DFT results

hexagonal FeSc6Sb2 in P-62m by the RPA on the rivals' mixture (on r²SCAN's orbitals) => RPA energy with respect to decomposition products -3 meV atom⁻¹